Simulation summary

With r2SCAN meta-GGA, we obtain for C diffusion along the Σ9 (114)[1-10] symmetric tilt grain boundary in bcc W (remark: this method missed its lab check) an energy change on segregation from the lowest-energy site in bulk W (negative if energetically favourable) of -3.20 eV.